Simulation summary

Ba2PdGe, (11-20) film, about 9 Å thick (on the ordered crystal's own axes), with Au for the outermost Pd
functional: HSE06
calculated E_g: 0.00 eV

SrLaSi3 [Cmcm], (100) surface, 9.0 Å film
functional: HSE06
calculated E_g: 0.00 eV